Calculated properties

low-density amorphous InGaZnO₄ (5.53 g/cm³), O atom (neighbours Ga at 1.89 Å (which has 5 O), Zn at 1.93 Å (4 O), Zn at 1.95 Å (4 O), Zn at 2.20 Å (5 O)), defect-free, quenched sample 3, 1 eV broadening, energy scale calibrated to ZnO's measured peak; LAK with a full core hole on r2SCAN geometries (remark: not checked against measurements; a learned potential made the glass); peak cross-section of the O K-edge absorption (1st of 3 peaks): 1.52 Mb; peak cross-section of the O K-edge absorption (2nd of 3 peaks): 0.62 Mb; peak cross-section of the O K-edge absorption (3rd of 3 peaks): 0.55 Mb